intermetallic LuMg2Ga2 in No. 139, compare: mixture / PBE against the same mixture / energy in PBE above the mixture of its competing phases: 53 meV per atom
ThGeTe in No. 44 / r²SCAN+rVV10 / calculated band gap: 0.0 eV
pyrochlore Sm2Ti2O7 / r²SCAN (remark: 4f levels left out) / calculated least direct gap: 3.30 eV; vs lab value: band gap 3.5 eV
potassium uranium zirconium oxide K2UZrO6 in No. 225 / GGA-PBEsol / density: 5.74 g/cm³
Ba2B3S6F in No. 188 / HSE (remark: without LO-TO splitting) / highest zone-center phonon frequency: 956 cm-1
thallium silver telluride TlAg5Te4 in No. 119, without spin polarization / r²SCAN / formation energy: -0.1 eV/atom
SrCrMoS4 in Pm / HSE / calculated least direct gap: 1.73 eV
calcium yttrium boride CaYB8 in No. 47 / r²SCAN / density: 3.36 g/cm³ / cohesive energy: 6.02 eV/atom / states at Fermi level: 0.161 per eV per atom